crystal & symmetry & functional & result \\
\hline
PbAgK2F6 & P2_1/c & r2SCAN & ρλ along the worst axis 46.1 ×10⁻¹⁶ Ω m² \\
RhTa5 & Cmmm & r2SCAN & ρλ along the worst axis 16.7 ×10⁻¹⁶ Ω m² \\
Pd4ZrSc5 & P4/mmm & r2SCAN & ρλ along the worst axis 21.5 ×10⁻¹⁶ Ω m² \\
Ca2Au6Ge3 & P-62m & r2SCAN & ρλ along the worst axis 31.8 ×10⁻¹⁶ Ω m² \\
Ca2Pt4Sn3 & Cmce & r2SCAN & ρλ along the worst axis 20.3 ×10⁻¹⁶ Ω m² \\
InZn2 & P6_3/mmc & r2SCAN & ρλ along the worst axis 10.9 ×10⁻¹⁶ Ω m² \\
La7YCo3 & P3m1 & r2SCAN & ρλ along the worst axis 34.6 ×10⁻¹⁶ Ω m²; degree of transport spin polarisation -15 % \\
Cu3Li4O6 & Cm & r2SCAN & ρλ along the worst axis 925 ×10⁻¹⁶ Ω m²; degree of transport spin polarisation 100 % \\
ordered AgTe0.2Se0.8 & P-1 & r2SCAN & ρλ along the worst axis 504 ×10⁻¹⁶ Ω m² \\
IrY4Te2S & P2/m & r2SCAN+rVV10 & ρλ along the worst axis 30.9 ×10⁻¹⁶ Ω m² \\
Y4AuPTe2 & P2/m & r2SCAN+rVV10 & ρλ along the worst axis 30.7 ×10⁻¹⁶ Ω m² \\
LaY3Mn4Si4 & P4mm & r2SCAN & ρλ along the worst axis 360 ×10⁻¹⁶ Ω m² \\